- ZnGeSb2 (R3m): PBEsol+D3(BJ) E_form 0.13 eV/atom
- Nb5WC3N3 (P3m1), -0.75% biaxial strain in the (10-10) plane: PET-OMAD-S (machine-learned potential) mean atomic volume 10.7 A^3/atom
- IrCo5 (P-62m): PBEsol+SOC calculated bandgap energy 0.00 eV
- Ba3Ag3AlCd2Ge6 (F222): PET-OMat-S (machine-learned potential) mean atomic volume 24.2 A^3/atom